Task: estimate the GGA-PBEsol result for Pt substituting for Fe in FeAl6 (space group Cmcm) (1 in 4).
Answer: substitution energy E_sub -0.52 eV